With PET-OMat-S (machine-learned potential), we obtain for Pd4CdGa [P1] an energy of mixing from Pd2Cd and Pd2Ga in the C2/m structure of 3.438 meV/atom.